According to ωB97X-D3(BJ), gaseous ScCl3(PMe3)⁻ (doublet, anion of: trichloro(trimethylphosphine)scandium) has a largest ∠Cl–Sc–P of 138 deg.